| Formula | Symmetry | System | Functional | Remark | Result | observed |
|---|---|---|---|---|---|---|
| Ga3InAs2Sb2 | Cmm2 | - | PBE | without LO-TO splitting | highest zone-center phonon frequency 218 cm⁻¹ | - |
| Mo2Nb2CAs3 | P3m1 | - | vdW-DF | - | formation energy -0.1 eV per atom | - |
| SnNi4Hf | F-43m | (001) biaxial strain, ε = +1% | PBEsol | - | volume 13 Å³ per atom | - |
| CdHgSeTe | R3m | at 1 GPa | PBE | - | change in volume -2.420 % | - |
| LaScSb | I4/mmm | - | PBEsol | - | calculated band gap 0.0 eV | - |
| PtNi3Si4 | R3 | -4.5% biaxial strain in the (0001) plane | r2SCAN | - | density of states within about 0.2 eV of the Fermi level 0.403 states/eV per atom | - |
| Pt | Fm-3m | - | PBE | - | bulk modulus 249 GPa | bulk modulus 276 GPa (fcc) |
| double perovskite Ba2ScNbO6 | Fm-3m | +1.6% biaxial strain in the (001) plane | PET-OMat-S+D3(BJ) (machine-learned potential) | - | volume 15 Å³ per atom | - |
| Cu2AgSb | F-43m | at 2 GPa | r2SCAN | - | volume 16 Å³ per atom | - |
| Hg2O | Pn-3m | at 2 GPa | rev-vdW-DF2 | doubtful | density of states within about 0.2 eV of the Fermi level 0.233 states/eV per atom | - |
| Ag2AuBr3 | Cmcm | lattice parameters set to AuAg2Cl3 values | PBEsol | - | mean distance to the nearest neighbour 2.587 Å; mean distance from the Br site to its first shell of neighbours 2.662 Å | - |
| Janus SnSSe | P3m1 | - | PBE+D3(BJ) | - | lattice constant a 3.754 Å; lattice constant c 5.910 Å; density 5.290 g/cm³; mean distance to the nearest neighbour 2.643 Å | - |